Crystal	Symmetry	Method	Calculated min. direct gap (G0W0, incl. SOC) [eV]	Calculated minimum direct gap minus fundamental gap from G0W0 with spin-orbit coupling [eV]
Ag2HgI2	C2/m, monoclinic	G0W0 from r2SCAN (with r2SCAN's spin-orbit coupling added)	1.81	0.12
tetragonal zircon bismuth orthovanadate	-	G0W0 from r2SCAN (with r2SCAN's spin-orbit coupling added)	3.95	0.00
As3Ge3K	Pnma, orthorhombic	G0W0 from r2SCAN (with r2SCAN's spin-orbit coupling added)	1.81	0.07
AuNa3Se2	R-3c, rhombohedral	G0W0 from r2SCAN (with r2SCAN's spin-orbit coupling added)	4.24	0.56